According to PET-MAD-S 1.6 (machine-learned potential), orthorhombic ZrMo₂N₃ in Cmc2₁, No. 36 has a heat of formation of -0.89 eV atom⁻¹. According to PBEsol, PdNiSi2 in P21/m has a heat of formation of -0.59 eV atom⁻¹. At the AM05 level, monoclinic Au₂Ni₃Sn₂ in C2/m, No. 12 (remark: doubtful: it includes the strain energy of another functional's geometry) shows a heat of formation of 0.06 eV atom⁻¹. At the revPBE level, orthorhombic IrSbS in Pmn2₁, No. 31 shows a heat of formation of -0.32 eV atom⁻¹.